Simulation summary

[11̄0]-axis Σ11 (113) symmetric tilt CSL boundary with manganese solute atoms in body-centred cubic molybdenum, sitting substitutionally on Mo positions, solute excess counted as 1.01 solute atoms per nm² | LDA (remark: the functionals differ on the solute's moment) | magnetic moment at the Mn solute site: 0.00 μ_B
Mn substituting for Al at the Σ3 (112)[1-10] symmetric tilt grain boundary in L12 Al3Sc, 1.22 solute atoms per nm² | LDA | magnetic moment at the Mn solute site: 3.11 μ_B